Computed values

We ran PBEsol on La2CuZnSi2 (P-6m2) and found that its Poisson's ratio from the Hill-averaged bulk and shear moduli is 0.268, its longitudinal wave velocity of the polycrystalline aggregate is 4.932 km/s, its speed of sound (shear waves, polycrystal) is 2.779 km/s and its θD from the mean sound velocity is 332.2 K.